Computed values

formula	space group	system	theory	remark	work function [eV]
PtTi2	I4/mmm	(100) facet, 7.8 Å thick film	hybrid DFT (HSE06)	-	3.7
Ti2V4W3	P-3m1	(11-20) facet, 8.7 Å thick film	HSEsol	-	4.9
ZrSnSe4	-	neutral Se vacancy (site 1 of 3) in a sheet, 36-atom cell	DFT (r2SCAN)	doubtful	5.1
CaLaZn	I4mm	(100) facet, 5.4 Å thick film	WC	-	2.2
Pt3GeBi5	P31m	(10-10) surface, 17.1 Å film	DFT-PBEsol	-	4.2
Al2MnPd	P4/mmm	(110) facet, 6.0 Å thick film	DFT (r2SCAN)	-	4.8
N5Ti6	C2/m	(110) facet, 4.3 Å thick film	HISS	-	3.3
VMo4	C2/m	(010) surface, 8.7 Å film	DFT-PBEsol	-	4.7
GeRuSi	P4/nmm	(001) facet, 10.7 Å thick film	r²SCAN-L	doubtful	4.6
C2NZr6	-	thin (101)-oriented layer, thickness ≈ 10 Å, indexed as {301} in the underlying tetragonal cell, Si substituted for the outermost C	DFT-PBEsol	-	4.7
HfMo4Ta5	P4/mmm	(110) facet, 4.5 Å thick film	HSE12	-	4.5
Pd4PtTa2	C2/m	(100) facet, 4.4 Å thick film	DFT-PBEsol	-	4.6
Ag3Au4In2	-	thin (001)-oriented layer, approximately 8 Å thick, indexed in the unit cell of the ordered structure	DFT (r2SCAN)	-	4.3
Zr4NbC4	-	(001) film, about 9 Å thick (on the ordered crystal's own axes), with B for the outermost C	DFT-PBEsol	-	4.4
CN2Nb6	-	thin (10-10)-oriented layer, approximately 9 Å thick, indexed in the unit cell of the ordered structure	optPBE-vdW	-	3.9
ZrCu3	P63/mmc	(10-10) surface, 9.7 Å film	GAM	-	3.6